Calculated properties

formula	space group	case	method	remark	result
one Cd atom on a free-standing trigonal-prismatic (1H) WS2 monolayer missing two adjacent S atoms from its upper face	-	adsorbed from above, 79-atom sheet supercell	r2SCAN+rVV10	-	absolute HOMO level on the vacuum scale, atom side -5.08 eV; lowest unoccupied level relative to vacuum on the atom side -4.63 eV
GaN (gallium(III) nitride)	-	Ga-site Mn next to a native N interstitial, charge 0, spin 5/2, about C1 symmetry, nucleus: N with 1 N at 1.30 Å, 2 Ga at 1.96 to 1.98 Å and 1 Mn at 2.01 Å, part of the defect, 2.01 Å from the atom with the most spin	DD-PBE0 on HSE06 geometries	a state with opposed spins is lower; not HSE06's ground state	¹⁴N isotropic hyperfine coupling constant 0.44 MHz; ¹⁴N anisotropic hyperfine constant b (A∥ = a + 2b) 2.84 MHz; C_Q(¹⁴N) -1.92 MHz; net spin within the atom's Voronoi cell 0.144 electrons
amorphous In-Ga-Zn oxide (In:Ga:Zn = 2:3:1)	-	O atom (bonded to 2 In and 1 Ga; 2.56 Å from the defect) at an O vacancy with one H 4.2 Å away (charge -1; as H on metal; the missing O was bonded to 2 In and 2 Ga; the metals nearest to the vacant site are In at 1.6 Å, Zn at 1.8 Å, Ga at 1.9 Å, Ga at 3.1 Å and Ga at 3.6 Å)	DFT-r2SCAN	such values missed their lab check; a learned potential made the glass; it may ionize in a larger cell; metals trap two of the electrons, and in HSE06 such forms are almost never as stable as charge +1	nuclear quadrupole coupling constant C_Q of ¹⁷O 4.96 MHz; asymmetry parameter of the nuclear quadrupole interaction 0.55
dissociation of adsorbed CH3OH to adsorbed CH3 and OH on the Mo(321) surface with CO preadsorbed at a coverage of 9.0 nm⁻²	-	lateral cell area: 1.11 nm²	harmonic transition-state theory on RPBE//rev-vdW-DF2	the layer has a lower arrangement that the search missed; the search may have missed a lower arrangement of the layer; the barrier may be too low, as DFT didn't follow the whole path	log10(k_f/s⁻¹) at 200 °C -1.2; log10(k_f/s⁻¹) at 300 °C 1.4; log10(k_f/s⁻¹) at 400 °C 3.3; log₁₀ of the reaction probability per gas-surface collision at 300 °C, without blocking by the layer -13.8
O interstitial near the amorphous ZrO2/amorphous Al2O3 interface	-	5.3 Å into amorphous ZrO2 from interface 1, bonded to 1 O + 2 Zr at charge +2 and to 3 Zr at charge -2	TASK	one site in one model; the glass itself may hold the carrier; the defect moves or rebonds away from this site; the same calculation in HSE06 missed its lab check	+2/+1 CTL referenced to the VBM of amorphous ZrO2 0.18 eV
atomic P on the Si-terminated C49-TiSi2(021) surface	-	axes a < c < b, 1.2 P atoms/nm², most stable site	rev-vdW-DF2	this method missed its lab check on pure metals; the real surface would probably be partly covered by its own adatoms	E_ad of P with μ_P = E(PH3) − (3/2) E(H2) (gas-phase molecules, negative if exothermic) -1.25 eV
second intermediate in the aqueous cleavage of the In-P bond of In(OH)2(H2O)-PH2 (a cluster model of InP) by acetic acid	-	3 further explicit waters, etchant at 1 mol/L, a path on which the metal first binds the new group; at this point: with the bond whole and a new group other than water on the metal	ωB97M-V/SMD//B3LYP-D4	-	WBI of the In–P bond to the leaving group 0.94; net atomic charge of the leaving P from IAO population analysis -0.24 e
cubic RuTi	Pm-3m, No. 221	Ru-site La, rich limits from the elemental reference phases or the onset of spontaneous vacancy formation, neglecting secondary compound phases	RPBE on r2SCAN geometries	not checked against measurements; may not be converged with the cell's size	dissolution energy of La from bulk La (Ru-rich) 5.55 eV; dissolution energy of La from bulk La (Ti-rich) 4.06 eV
Cl:Si0.5Ge0.5(100)-(2×1) with both atoms of every dimer singly Cl-terminated	-	C atom (in C2H5Zn; bonded to 3 H and C) of reacted ZnEt2 (split into C2H5ClZn (with Cl from the slab, on Cl) and C2H5 (on Ge)), surface coverage 0.82 nm⁻²	HSE06 ΔSCF on r2SCAN+rVV10 geometries	not checked against measurements; one random arrangement of the alloy; other products may be lower	shift in C 1s core-electron binding energy from that of C bonded to 3 H and C in gas-phase ZnEt2 -0.45 eV
transformation of HCl plus Ge(OH)(OGeOH) into GeCl(OH) plus Ge(OH)2 under aqueous conditions	-	purely implicit solvation in pure water, undissociated molecules at 1 M	LC-ωPBE-D3(BJ)/SMD//B3LYP-D4	checked against only a few measurements	ΔG at 25 °C -39.5 kJ/mol
gaseous LaCl3(NHMe2)	-	name: trichloro(dimethylamine)lanthanum	binary-encounter-Bethe (BEB) theory on G0W0 levels//ωB97X-D3(BJ)	not checked against measurements	⟨σ_ion v⟩ for Maxwellian electrons at kT_e = 2 eV 6.1e-16 m³/s; ⟨σ_ion v⟩ for Maxwellian electrons at kT_e = 3 eV 5.3e-15 m³/s; ⟨σ_ion v⟩ for Maxwellian electrons at kT_e = 5 eV 3.5e-14 m³/s; ⟨σ_ion v⟩ for Maxwellian electrons at kT_e = 10 eV 1.8e-13 m³/s
hydrogen transfer from adsorbed SiH2Br2 to the Si-terminated HfSi(210) surface (b < c < a setting) to form adsorbed SiHBr2	-	-	harmonic transition-state theory on rev-vdW-DF2	this method missed its lab check on barriers; it probably has a faster way to split	log10(k_f/s⁻¹) at 200 °C 9.0; log10(k_f/s⁻¹) at 300 °C 9.7; log10(k_f/s⁻¹) at 400 °C 10.2; log10(k_rev/s⁻¹) at 300 °C, per site at unit coverages 7.9; log10 of the reactive sticking coefficient at 300 °C 0.0
monoclinic ZrO2	P21/c	interstitial O next to interstitial O, charge -2, C1 symmetry, local vibrational mode: the only one, mainly a stretch of O-O	DFT-r2SCAN	its lab check passed, but had no case like this	Δω_harm (¹⁶O → ¹⁸O at both defect O atoms) -52.8 cm-1
BN	F-43m	C on N's site next to S on N's site, charge 0, atom: S with 4 B at 1.78 to 1.79 Å, part of the defect	PBEsol ΔSCF on r2SCAN geometries	such values missed their lab check, which had only other elements	ΔE_B(S 2p) relative to S_N (q = +1) -0.83 eV
one-layer MoS2 with 0.7 S atoms per nm² replaced by O	-	recoil ejection of Mo from the surface, kick along the outward normal to Mo, 5 Mo-S and 1 Mo-O bonds to the surface, 1.63 Å below the highest atom, 1.40 nm² cell at 0 K	HSE06 on r2SCAN geometries	not checked against measurements	neutral Mo removal energy at frozen geometry 13.95 eV
orthorhombic Hf0.5Zr0.5O2 between TiN(111) electrodes with 5.6 more O per nm²	-	O atom (bonded to 2 Ti at 2.02 Å and 2 Zr at 2.08 to 2.80 Å; 2.3 Å from the defect's centre; 1.4 Å outside the electrode's outer plane that the polarization points away from) at interstitial F (2.1 Å into the orthorhombic Hf0.5Zr0.5O2 from the electrode's outer plane that the polarization points away from) in a stack	LAK ΔSCF on r2SCAN geometries	atoms' shifts narrowly missed their lab check; one small model of the interface; the oxide has a head-to-head domain wall; the shift's zero is unsure by a few tenths of an eV	O 1s core-level binding-energy shift relative to the mean line 3 to 5.5 Å from the metal in the defect-free orthorhombic Hf0.5Zr0.5O2 -1.36 eV
(10-10) face of α-quartz SiO2 carrying 7.6 vicinal silanol groups per nm²	-	etch step (*O)3Si(OH) + H2O(g) → (*O)2Si(OH)2 + *OH (H2O breaking the Si-O back bond), 1.31 nm² slab model	transition-state theory on HSE06-D3(BJ)//r2SCAN+rVV10 with a ωB97M-V cluster correction	r2SCAN+rVV10 missed its lab check on barriers	log₁₀[r(1 Torr, 25 °C)/s⁻¹] for reaction from the gas phase (r per free site) -24.0; log₁₀[r(1 Torr, 250 °C)/s⁻¹] for reaction from the gas phase (r per free site) -13.0; log₁₀[r(1 Torr, 600 °C)/s⁻¹] for reaction from the gas phase (r per free site) -6.9; log₁₀ of the surface reaction rate constant k (s⁻¹) from the adsorbed state at 25 °C -22.5; log₁₀ of the surface reaction rate constant k (s⁻¹) from the adsorbed state at 250 °C -7.6; log₁₀ of the surface reaction rate constant k (s⁻¹) from the adsorbed state at 600 °C 0.4
bilayer of WSiGeN4 (N-Si-N-W-N-Ge-N from the bottom) in AbBcBbA BcCaCcB stacking	-	stacking notation starts at the bottom, capitals mark anions	optB86b-vdW	not checked against measurements	interlayer distance between facing atomic planes 2.944 angstrom; potential step ΔV (upper minus lower vacuum) -895.2 mV; rigid-layer shear mode frequency 13.9 cm-1; rigid-layer LBM frequency 25.9 cm-1
Ga vacancy with added 2 H near the interface of Al2O3 on As-terminated In0.5Ga0.5As(001)	-	5.4 Å beneath the top (001) surface of In0.5Ga0.5As, As-terminated, in contact with Al2O3, interface 1	DFT-r2SCAN	one site in one model; shallow levels aren't counted	stable charge from the valence band maximum to the conduction band minimum of In0.5Ga0.5As -1 e
amorphous TiSi2O6	-	one CO2 molecule, at one cell's bottleneck, in a ring of 7 Si and 7 O atoms, centred 1.74 Å from the nearest atom of the undisturbed glass, closest contact C to O 2.56 Å	r2SCAN+rVV10	a learned potential made the glass; for the intact gas, which may also react with the glass	hop distance over the barrier 4.2 angstrom; maximum host-atom displacement between the endpoints of the migration step 1.0 angstrom; barrier height of that single hop above the higher of its two minima, at coarser numerical settings 0.31 eV; single-hop migration barrier from the deeper site (coarser settings) 1.27 eV
Si(100)(2×1) with two H atoms per dimer (one on each Si)	-	etch step (*Si)2(*SiH)SiH + H2O2(g) → (*Si)(*SiH)SiH(OH) + *Si(OH) (H2O2 breaking the Si-Si back bond; biaxially strained by +2%), 1.23 nm² slab model	r2SCAN+rVV10	-	change in perpendicular dipole moment per cell from the starting surface to the end of the step (positive towards the vacuum, any evolved gas removed) 0.15 e Å
clean tantalum (110) surface	-	ordered monolayer of the phosphonic acid C10H6F17O3P (R-PO(OH)2 → RPO3* + H2, R = 1H,1H,2H,2H-perfluorodecyl), molecules packed at 2.61 per nm², 1 to a cell	rev-vdW-DF2	this kind of calculation missed its lab check; such changes were mostly too negative	coating-induced work function change -1.40 eV
amorphous Al2O3 on amorphous InGa3Zn2O8	-	O atom (bonded to 3 Al at 1.77 to 1.85 Å; 3.2 Å from the defect's centre; 3.5 Å into the amorphous Al2O3 from the interface) at an O vacancy (charge +2; 1.2 Å into the amorphous Al2O3 from the interface) in a stack	r2SCAN ΔSCF on HSE06 geometries	atoms' shifts narrowly missed their lab check; one small model of the interface; includes a wider rearrangement of the stack; atoms move off their sites	core-level shift (CLS) of O 1s from its mean binding energy inside the pristine (defect-free) amorphous Al2O3 0.78 eV
one Cd atom on suspended single-layer 1H-MoSe2 with one O substituting for Se on the upper side	-	-	r2SCAN+rVV10	this method missed its lab check	adsorption energy at the most stable site, relative to the isolated atom (positive = bound) 0.52 eV; saddle-point energy for permeation relative to the free atom 4.44 eV; energy change on moving one Cd atom from the bulk to its most stable site 0.81 eV; energy relative to bulk Cd at the transition state for passing through 5.77 eV; most favourable site energy, adatom on the perfect sheet taken as zero -0.27 eV; transition-state energy for passing through the sheet, relative to an adatom on the pristine sheet 4.69 eV